| compound | space group | system | theory | remark | result |
|---|---|---|---|---|---|
| ZnCd3Se2Te2 | Amm2 | neutral Te_Zn, 32-atom cell | LDA | - | net spin moment of the cell 1.935 μB; largest spin moment on one atom 0.941 μB |
| PtLi2H6 | Fm-3m | Ga_Pt, 1 in 8 | r2SCAN+D3(BJ) | - | net spin moment of the cell 1 μB; largest spin moment on one atom 0.115 μB |
| OsRb2O2F4 | C2/m | neutral V_Os, 36-atom cell | r2SCAN0 | doubtful | net spin moment of the cell 2 μB |
| NiBaO3 | P63mc | Se_Ni, 1 in 6 | MS-PBEl | - | net spin moment of the cell 2 μB; largest spin moment on one atom 1.550 μB |
| GaSnNaF6 | P312 | neutral V_F, 27-atom cell | r2SCAN+rVV10 | - | net spin moment of the cell 1 μB; largest spin moment on one atom 0.172 μB |
| VSc2MgO6 | P1 | neutral native vanadium interstitial, 30-atom cell | optPBE-vdW | - | net spin moment of the cell 6 μB; largest spin moment on one atom 1.683 μB |
| Al5Ga2N7 | Imm2 | C_N (site 2 of 4), 2.86% C | TASK | - | net spin moment of the cell 0.998 μB; largest spin moment on one atom 0.349 μB |
| CdCuAgSiS4 | I-4 | Sb_Cd, 1 in 4 | r²SCAN | - | net spin moment of the cell 1 μB; largest spin moment on one atom 0.356 μB |
| HgPbBaO2Br2 | Cm | Cu_Hg, 1 in 4 | PBEsol+U | - | net spin moment of the cell 1 μB; largest spin moment on one atom 0.613 μB |
| LaSe2 | C2/m | As_Se (4-fold site), 1 in 20 | PBEsol | - | net spin moment of the cell 1 μB; largest spin moment on one atom 0.213 μB |
| AuRb3I2 | I4/mmm | neutral V_Rb (next to 1 Au and 5 I), 30-atom cell | PBEsol | - | net spin moment of the cell 0.994 μB; largest spin moment on one atom 0.215 μB |
| Ga2In6TeSe7 | - | neutral V_In (site 3 of 6) in a sheet, 32-atom cell | PBEsol | doubtful | net spin moment of the cell 0.333 μB; largest spin moment on one atom 0.045 μB |
| PtK2Br4 | P4/mmm | S_Br, 1 in 16 | r2SCAN+D3(BJ) | - | net spin moment of the cell 1 μB |
| MnSc2MgO6 | R-3 | Ca_Mg, 1 in 4 | r2SCAN+rVV10 | - | net spin moment of the cell 12 μB; largest spin moment on one atom 2.635 μB |
| ScBa2SbO6 | Fm-3m | Sn_Sb, 1 in 4 | PBEsol | doubtful | net spin moment of the cell 0.289 μB; largest spin moment on one atom 0.025 μB |
| Rb3PtH5 | P4/mbm | Ga substituting for Pt, 1 in 4 | PBEsol | doubtful: the moment doesn't fit the electron count, so bands are partly filled on this k-mesh | net spin moment of the cell 0.852 μB; largest spin moment on one atom 0.017 μB |
| BiLi2CsBr6 | R-3 | Ti_Bi, 1 in 4 | PBEsol | - | net spin moment of the cell 1 μB; largest spin moment on one atom 0.887 μB |
| GaInSe2 | Pmma | Cd_In, 1 in 8 | vdW-DF-C09 | doubtful | net spin moment of the cell 0.000 μB; largest spin moment on one atom 0.000 μB |
| MgIn2GeO6 | R3 | neutral Mg vacancy, 40-atom cell | HLE17 | - | net spin moment of the cell 2 μB; largest spin moment on one atom 0.360 μB |
| Li8N2Te | I41md | Bi_Te, 1 in 4 | r²SCAN | doubtful: the moment doesn't fit the electron count, so bands are partly filled on this k-mesh | net spin moment of the cell 0.680 μB; largest spin moment on one atom 0.104 μB |
| MgBaS2O8 | R-3 | vanadium dopant on a sulfur site, 16.7% V | PBEsol | - | net spin moment of the cell 1 μB; largest spin moment on one atom 0.186 μB |
| AlBrI2 | Cm | neutral Al_i, 36-atom cell | optPBE-vdW | - | net spin moment of the cell 1 μB; largest spin moment on one atom 0.100 μB |
| MoMnGaC | P63mc | Si substituting for C, 1 in 8 | HSE06 | - | net spin moment of the cell 19.58 μB; largest spin moment on one atom 3.487 μB |
| Ni3Se4O10Cl2 | C2/m | Fe substituting for Ni (site 1 of 2), 16.7% Fe | PBEsol | not the ground state | net spin moment of the cell 14 μB; largest spin moment on one atom 3.547 μB |
| Te4O9 | R-3 | Sb_Te (6-fold site), 1 in 8 | r²SCAN | doubtful | net spin moment of the cell 0.995 μB |
| wolframite NbInO4 | - | Mo_Nb, 1 in 4 | OFR2 | - | net spin moment of the cell 1 μB; largest spin moment on one atom 0.739 μB |
| CuSiO3 | Pmma | P_O (2-fold site), 1 in 18 | r2SCAN+D3(BJ) | not the ground state | net spin moment of the cell 7 μB; largest spin moment on one atom 0.797 μB |
| Hf4ZrS10 | P-3m1 | neutral S vacancy (site 2 of 5), 60-atom cell | r2SCAN+D3(BJ) | doubtful: the moment doesn't fit the electron count, so bands are partly filled on this k-mesh | net spin moment of the cell 1.192 μB; largest spin moment on one atom 0.110 μB |
| ilmenite-type VCuO3 | R-3 | Bi_V, 1 in 8 | r2SCAN+rVV10 | - | net spin moment of the cell 2 μB; largest spin moment on one atom 0.392 μB |
| Ta2ZnO6 | P42/mnm | Ru_Ta, 1 in 8 | PBEsol | - | net spin moment of the cell 3 μB; largest spin moment on one atom 1.580 μB |
| β-VLi3F6 | - | neutral v_F (site 1 of 9), 60-atom cell | r²SCAN | - | net spin moment of the cell 13 μB; largest spin moment on one atom 2.038 μB |
| Al2InYN4 | I-4 | neutral V_N, 40-atom cell | PBEsol | - | net spin moment of the cell 1 μB; largest spin moment on one atom 0.049 μB |